r²SCAN+rVV10 with HSE06 band edges gives MgBr2 on GaS a band offset CBM(top layer) − CBM(bottom layer) of 1.36 eV.

r²SCAN+rVV10 with HSE06 band edges gives 1L-YOBr/1L-SnSe2 a band offset CBM(top layer) − CBM(bottom layer) of 2.90 eV.

r²SCAN+rVV10 with HSE06 band edges predicts that 1L-MoSeTe/1L-PtS2 has a band offset CBM(top layer) − CBM(bottom layer) of 0.757 eV.

r²SCAN+rVV10 with HSE06 band edges gives 1L-BiOBr/1L-SnS2 a band offset CBM(top layer) − CBM(bottom layer) of 0.0579 eV.

r²SCAN+rVV10 with HSE06 band edges predicts that 1L-PbBi2Te4/1L-WSe2 has a band offset CBM(top layer) − CBM(bottom layer) of -1.43 eV.

r²SCAN+rVV10 with HSE06 band edges predicts that 1L-BiClTe/1L-InSe has a band offset CBM(top layer) − CBM(bottom layer) of -0.387 eV.

r²SCAN+rVV10 with HSE06 band edges predicts that 1L-Sb2Te2Se/1L-MoTeS has a band offset CBM(top layer) − CBM(bottom layer) of 0.199 eV.

r²SCAN+rVV10 with HSE06 band edges predicts that MoSTe on HfNBr has a band offset CBM(top layer) − CBM(bottom layer) of 0.808 eV.

r²SCAN+rVV10 with HSE06 band edges gives 1L-MoS2/1L-Mo0.25W0.75Se2 a band offset CBM(top layer) − CBM(bottom layer) of -0.537 eV.

r²SCAN+rVV10 with HSE06 band edges gives 1L-WSi2N4/1L-MoSeTe a band offset CBM(top layer) − CBM(bottom layer) of 0.383 eV.

r²SCAN+rVV10 with HSE06 band edges predicts that ZrSe2 on phosphorene has a band offset CBM(top layer) − CBM(bottom layer) of -1.00 eV.

r²SCAN+rVV10 with HSE06 band edges gives 1L-GeI2/1L-GaTe a band offset CBM(top layer) − CBM(bottom layer) of -0.0739 eV.